Computed values

At the r2SCAN level, tetragonal CoPt4Fe3 [I4/mmm] (remark: not the ground state) shows an incompressibility of 215 GPa.

At the PBEsol level, orthorhombic EuMg5Ga2 [Immm] shows a volume per atom of 22.7 A^3/atom.

According to PET-OMat-S (machine-learned potential), Hf3RhCo4Ir4 [P2/m] has a volume per atom of 14.4 A^3/atom.

At the r2SCAN level, monoclinic YAuGa [C2/m] shows a Debye temperature derived from elastic moduli of 281.6 K.

According to OFR2, monoclinic H4CrO2Cl2 [C2/m] (ferromagnetic alignment) (remark: doubtful: the cell isn't fully relaxed) has a net magnetic moment μ of 0.44 Bohr magnetons per atom.

According to HISS, tetragonal HfPd9Ga2 [P4/mmm] has a volume per atom of 15.0 A^3/atom.

At the HSE06 level, cubic BaZrF6 [Fm-3m] (-1.5% biaxial strain parallel to (110)) shows a calculated Eg of 9.17 eV.

At the LDA level, NaScAg2Cl6 [R3] (at 6 GPa) shows a calculated Eg of 2.74 eV.

At the r2SCAN-L level, PbZn4S3Se2 [I4mm] shows a calculated Eg of 0.00 eV.

At the r2SCAN+SOC level, orthorhombic MgAgHg2Te4 [Ama2] shows a calculated Eg of 0.00 eV.

At the HSE06 level, rhombohedral Zn2Hg3SSe4 [R3m] shows a calculated Eg of 0.48 eV.

According to DSH, tetragonal Cs2ScI5 [P4/mmm] (-1.5% [001] uniaxial strain) has a calculated min. direct gap of 4.714 eV.